Calculated properties

amorphous SiO₂ surface carrying 4.1 × 10¹⁴ OH/cm², band of the bend of OH bonded to Si (mixed with the Si-O stretch of OH bonded to Si; motion of the slab's own bonds; one mode per cell) at the reacting site after the step O-H* + Si2Cl6 → O-Si(SiCl3)Cl2* + HCl (SiCl3 = trichlorosilyl), 1.5 nm² cell by r2SCAN+rVV10 (remark: such values missed their lab check in r2SCAN+rVV10; one small patch, and a learned potential made the glass; the product may have lower forms) => harmonic wavenumber 902 cm^-1
diamond cubic Si (Fd-3m), Ga on Si's site next to interstitial H, charge 0, Cs symmetry, local vibrational mode: the highest of 2, mainly a stretch of Si-H by RPBE at r2SCAN's lattice (remark: rough, as the stretch pulls hard on its neighbours) => ω_harm (64-site cell, 1 k-point) 2103 cm^-1